{"formula": "bare W(110)", "case": "reaction CoCp2 → Co(C5H5)* + C5H5* (dissociative adsorption), 1.13 nm² cell", "xc": "rev-vdW-DF2//r2SCAN+rVV10", "remark": "not checked against measurements", "product energy referenced to the separated reactants [eV]": -5.22}
{"formula": "SiH2N(CH3)2(ads) → SiHN(CH3)2(ads) + H(ads) on HfSi(210) (Si termination, b < c < a setting)", "xc": "RPBE//rev-vdW-DF2", "remark": "not checked against measurements", "Δ_rE for separately adsorbed species [eV]": 0.08}
{"formula": "amorphous SiOCN with 11 at.% H (Si40O40N18C10H14 model)", "case": "reaction Si-C + H2S → Si-SH + H-C of one molecule with one Si-C bond, at a single typical bond 1.88 Å long, where the attacked Si has 2 Si–O, 1 Si–N and 1 Si–C bonds and the leaving C has 2 C–H and 2 C–Si bonds, the reacting one at 106°, 106° and 129° to the others", "xc": "r2SCAN on r2SCAN+rVV10 geometries", "remark": "the same calculation in r2SCAN+rVV10 missed its lab check on reaction energies; the glass is a bond-switching model", "reaction energy ΔE referenced to the isolated molecule and the bare glass, negative if favorable [eV]": 1.59}
{"formula": "Si3H8(ads) → SiH3SiHSiH3(ads) + H(ads) on Si-terminated NiSi2(111), PF3-precovered at 1.7 nm⁻²", "case": "1.15 nm² of surface per periodic cell", "xc": "rev-vdW-DF2", "remark": "not checked against measurements; an adsorbed state may be short-lived", "Δ_rE for separately adsorbed species [eV]": -0.87}
{"formula": "a-Si2N2O slab carrying 1.7 NH2, 3.4 OH and 3.4 NH per nm² of surface", "case": "etch step (*NH)2(*O)Si(OH) + HF(g) → (*NH)2SiF(OH) + *OH (HF breaking the Si-O back bond), cleavage of the 1.66 Å bond of the Si initially coordinated by O at 1.62 and 1.66 Å and N at 1.70 and 1.73 Å, cell area 1.18 nm²", "xc": "r2SCAN+rVV10", "remark": "not checked against measurements; its edge-sharing tetrahedra may be unusually reactive; one patch of a glass that a learned potential made; one site of one small amorphous model; the product has a lower form; the surface is metastable, as it has a lower form", "relative energy of the product (separated reactants = 0) [eV]": -0.56}
{"formula": "the reaction CH3CH2I* → CH2CH2I* + H* on Rh(111) precovered with 5.0 I per nm²", "case": "1.01 nm² cell", "xc": "RPBE//rev-vdW-DF2", "remark": "not checked against measurements; an adsorbed state may be short-lived", "Δ_rE for separately adsorbed species [eV]": 1.23}
{"formula": "β-ZrF4(100) decorated with a single ZrF4 unit", "case": "ligand transfer F* + SiCl4 → Cl* + SiFCl3, which hands Cl to the added Zr atom (originally bonded to 6 F; already with 2 Cl in place of as many F), simulation cell with a 1.54 nm² cross-section parallel to the surface", "xc": "rev-vdW-DF2//r2SCAN+rVV10", "remark": "not checked against measurements; the product has a lower form", "reaction energy from the separated reactants to the separated products [eV]": 0.32, "energy change on desorption of the gaseous product [eV]": 0.24}
{"formula": "PSG with a 1:8 P:Si atomic ratio (modeled as Si32P4O74)", "case": "reaction P-O + CH3OH → P-OCH3 + H-O of one molecule with one P-O bond, site selected for a low-lying product state, P–O distance 1.59 Å, first shell of 4 O for the attacked P and 2 P for the leaving O, P–O–P = 132°", "xc": "rev-vdW-DF2 on r2SCAN+rVV10 geometries", "remark": "the same calculation in r2SCAN+rVV10 missed its lab check on reaction energies; the glass is a bond-switching model", "reaction energy ΔE referenced to the isolated molecule and the bare glass, negative if favorable [eV]": -0.74}
{"formula": "reaction Co(tmeda)Cl2* + O* → Co(CH3N(CH3)CH2CHN(CH3)CH3)Cl2* + OH* on Co(0001)", "case": "tmeda: tetramethylethylenediamine", "xc": "RPBE//rev-vdW-DF2", "remark": "this method puts whole depositions too far uphill; a bond is so stretched that an adsorbate may be little more than its pieces", "Δ_rE for separately adsorbed species [eV]": 1.66}
{"formula": "hydroxylated bixbyite Y2O3(111) (3.1 bridging OH nm⁻²)", "case": "reaction O-H* + O-Y(C5H5)2* → (O)2Y(C5H5)* + CpH (later ligand exchange; following O-H* + YCp3 → O-Y(C5H5)2* + CpH; the grafted Y is bonded to one O and one OH of the surface), cell cross-section 1.94 nm² parallel to the surface", "xc": "RPBE//r2SCAN+rVV10", "remark": "not checked against measurements", "ΔE_rxn (separated products) [eV]": 0.29, "reaction energy to the separated products at the best site found [eV]": 0.20, "ΔE_r to the adsorbed product state, prior to desorption [eV]": 1.32}
{"formula": "β-Si3N4(0001) with 6.0 NH2 and 6.0 NH per nm²", "case": "reaction N-H* + N-Ta(NH2)4* → (N)2Ta(NH2)3* + NH3 (condensation; following N-H* + TaCl5 → N-TaCl4* + HCl and then N-TaCl4* + NH3 → N-TaCl3(NH2)* + HCl and then N-TaCl3(NH2)* + NH3 → N-TaCl2(NH2)2* + HCl and then N-TaCl2(NH2)2* + NH3 → N-TaCl(NH2)3* + HCl and then N-TaCl(NH2)3* + NH3 → N-Ta(NH2)4* + HCl; the grafted Ta is bonded to one NH of the surface), 1.50 nm² cell", "xc": "HSE06-D3(BJ)//r2SCAN+rVV10 with a ωB97M-V cluster correction", "remark": "not checked against measurements; may be largely strain", "reaction energy to the separated products [eV]": 0.73, "energy change to the adsorbed products, before desorption [eV]": 0.52, "energy required to desorb the gaseous product [eV]": 0.21}
{"formula": "amorphous HfO2 with 6.7 OH groups per square nanometer", "case": "reaction O-H* + Ta(NtBu)(NEt2)3 → O-Ta(NtBu)(NEt2)2* + HNEt2 (first ligand exchange), cell cross-section 1.19 nm² parallel to the surface", "xc": "ωB97M-V//r2SCAN+rVV10", "remark": "not checked against measurements; one patch of a glass that a learned potential made; other bonds change too", "reaction energy from separated reactants to separated products [eV]": -1.81, "energy of the adsorbed products relative to the separated reactants, before desorption [eV]": -2.63, "ΔE_des of the gaseous product [eV]": 0.82}
{"formula": "Ta(110) with a terrace Cl coverage of 0.8 nm⁻²", "case": "etch step *TaCl2 + *Cl → TaCl3(g) (the Ta is an adatom, and takes Cl from the terrace), simulation cell with a 1.23 nm² cross-section parallel to the surface", "xc": "RPBE//r2SCAN+rVV10", "remark": "not checked against measurements", "reaction energy including product desorption [eV]": 3.79, "E(adsorbed product, lowest form found) − E(reactant state) [eV]": 0.40, "E_des (from the most stable adsorbed form found) [eV]": 3.39}
{"formula": "H-terminated Ge(111) (one H per surface Ge atom)", "case": "etch step (*Ge)3GeH + Cl2(g) → (*Ge)2GeHCl + *GeCl (Cl2 breaking the Ge-Ge back bond), computational cell spanning 1.25 nm² in the surface plane", "xc": "RPBE//r2SCAN+rVV10", "remark": "not checked against measurements", "ΔE_rxn (separated reactants → product, best site found) [eV]": 0.61}
{"formula": "SiI3N(C(CH3)(NCH3))(CH3)* → SiI2N(C(CH3)(NCH3))(CH3)* + I* on the Co/Si-terminated CoSi2(110) surface", "xc": "optB88-vdW//rev-vdW-DF2", "remark": "not checked against measurements; a lower, chelated state may have been missed", "Δ_rE for separately adsorbed species [eV]": -2.17}
{"formula": "CH2CCH(ads) → CH2CC(ads) + H(ads) on Al/Cu-terminated θ-CuAl2(101)", "xc": "rev-vdW-DF2", "remark": "not checked against measurements", "Δ_rE for separately adsorbed species [eV]": 0.45}
{"formula": "chlorine-passivated Si(100)-2×1 surface with one chlorine atom on each dimer atom", "case": "etch step (*O)(*Si)(*SiCl)SiCl + Cl(g) → (*Si)(*SiCl)SiCl2 + *O• (Cl• breaking the Si-O back bond, from the Si side; O inserted in one of its back bonds), computational cell spanning 1.18 nm² in the surface plane", "xc": "r2SCAN+rVV10", "remark": "not checked against measurements; other bonds change too; without the halogen atom's spin-orbit coupling", "relative energy of the product (separated reactants = 0) [eV]": -0.95}
{"formula": "amorphous Si40O70 (SiOₓ, x = 1.75)", "case": "reaction Si-O + H2 → Si-H + H-O of one molecule with one Si-O bond, one bond picked for low TS energy, r = 1.65 Å, attacked Si coordination: 3 O + 1 Si, leaving O coordination: 2 Si, angle at leaving atom: 135°", "xc": "PBE0-D3(BJ) on r2SCAN+rVV10 geometries", "remark": "the same calculation in r2SCAN+rVV10 missed its lab check on reaction energies; the glass is a bond-switching model", "reaction energy ΔE referenced to the isolated molecule and the bare glass, negative if favorable [eV]": 0.52}
{"formula": "reaction Ru(acac)2(CO)2* + H* → Ru(acac)(CO)2* + Hacac* on Ru(10-15)", "case": "Hacac: acetylacetone (enol), acac: acetylacetonate", "xc": "rev-vdW-DF2", "remark": "this method puts whole depositions too far uphill", "Δ_rE for separately adsorbed species [eV]": -1.97}
{"formula": "loss of one H atom from adsorbed H2O2 to the Mo(110) surface, leaving OOH* and H*, at a N(CH3)2 precoverage of 4.5 per nm²", "case": "1.12 nm² of surface per periodic cell", "xc": "rev-vdW-DF2", "remark": "not checked against measurements", "Δ_rE for separately adsorbed species [eV]": -0.25}
{"formula": "surface reaction MoBr2_ads + H_ads → MoBr_ads + HBr_ads on Si-terminated Mo5Si3(110)", "xc": "optB88-vdW//rev-vdW-DF2", "remark": "this method puts whole depositions too far uphill", "Δ_rE for separately adsorbed species [eV]": 2.48}
{"formula": "the reaction CCHCHC* → 2 CHC* on Ir(100)", "xc": "r2SCAN+rVV10//rev-vdW-DF2", "remark": "not checked against measurements", "Δ_rE for separately adsorbed species [eV]": -0.35}
{"formula": "splitting of chemisorbed CH2CHNH2 into adsorbed CHCHNH2 and a hydrogen adatom on Al-terminated Ni2Al3(10-11)", "xc": "r2SCAN+rVV10//rev-vdW-DF2", "remark": "not checked against measurements", "Δ_rE for separately adsorbed species [eV]": 0.09}
{"formula": "dissociation of adsorbed CH2CHCH2 into adsorbed CH2CHCH and H on AlCl-precovered Al/Rh-terminated RhAl(110) (5.9 AlCl/nm²)", "case": "1.01 nm² of surface per periodic cell", "xc": "rev-vdW-DF2", "remark": "not checked against measurements; an adsorbed state may be short-lived", "Δ_rE for separately adsorbed species [eV]": 1.00}
{"formula": "GaN(0001) at θ(F) = 0.75 ML with respect to top-layer Ga", "case": "ligand transfer F* + AlCl(CH3)2 → CH3* + AlFCl(CH3), which hands CH3 to a top Ga atom (originally bonded to 3 N and 3 F), simulation cell with a 1.40 nm² cross-section parallel to the surface", "xc": "HSE06-D3(BJ)//r2SCAN+rVV10", "remark": "not checked against measurements; the polar slab has an unscreened field", "ΔE from separated reactants to adsorbed products, prior to desorption [eV]": -4.65, "ΔE_rxn (separated reactants → separated products, lowest-energy surface configuration found) [eV]": -1.19}
{"formula": "reaction H2* + Cl* → HCl* + H* on Si-terminated C54-TiSi2(111) precovered with 10.3 Cl per nm²", "case": "1.36 nm² of surface per periodic cell", "xc": "r2SCAN+rVV10//rev-vdW-DF2", "remark": "not checked against measurements; the surface itself rearranges; the layer rearranges into a lower form than its reference; an adsorbed state may be short-lived; the layer has a lower arrangement that the search missed; may include a further rebuilding of the surface", "Δ_rE for separately adsorbed species [eV]": 0.24}
{"formula": "Si28B6P4O75 glass (a borophosphosilicate with Si, B and P in the atomic proportions 14:3:2)", "case": "reaction B-O + CH3OH → B-OCH3 + H-O of one molecule with one B-O bond, averaged over 3 representative bonds", "xc": "r2SCAN on r2SCAN+rVV10 geometries", "remark": "the same calculation in r2SCAN+rVV10 missed its lab check on reaction energies; the glass is a bond-switching model; at some sites the attacked bond doesn't fully break; at some sites the energy may include a settling of the glass", "reaction energy ΔE referenced to the isolated molecule and the bare glass, negative if favorable [eV]": 0.33}
{"formula": "step Al(C2H5)* → Al* + C2H5* on the Al-terminated NiAl(100) face", "xc": "r2SCAN+rVV10//rev-vdW-DF2", "remark": "this method puts whole depositions too far uphill", "Δ_rE for separately adsorbed species [eV]": -0.33}
{"formula": "amorphous TiO2", "case": "reaction Ti-O + HCl → Ti-Cl + H-O of one molecule with one Ti-O bond, at one 2.03 Å bond picked as typical, with the attacked Ti bonded to 6 O, and the leaving O to 3 Ti at angles of 107° and 118° to the bond", "xc": "r2SCAN on r2SCAN+rVV10 geometries", "remark": "the same calculation in r2SCAN+rVV10 missed its lab check on reaction energies; a learned potential made the glass; other bonds change too; the search is unsure in glasses with a metal; the molecule splits at another bond first", "reaction energy ΔE referenced to the isolated molecule and the bare glass, negative if favorable [eV]": 1.62}
{"formula": "reaction Ru(acac)3* → Ru(CH3C(O)CHC(CH2)O)(acac)2* + H* on Al/Ru-terminated RuAl(110)", "case": "acac: acetylacetonate", "xc": "optB88-vdW//rev-vdW-DF2", "remark": "this method puts whole depositions too far uphill", "Δ_rE for separately adsorbed species [eV]": -0.40}
{"formula": "MoSi2(110) surface step SiBr2Cl(a) → SiBrCl(a) + Br(a) (tetragonal phase, Mo/Si-terminated)", "xc": "r2SCAN+rVV10//rev-vdW-DF2", "remark": "not checked against measurements", "Δ_rE for separately adsorbed species [eV]": -0.23}
{"formula": "SiHOC(CH3)(CHC(CH3)(O))* → acac* + SiH* on Pt(111)", "case": "acac: acetylacetonate", "xc": "r2SCAN+rVV10//rev-vdW-DF2", "remark": "not checked against measurements", "Δ_rE for separately adsorbed species [eV]": 0.65}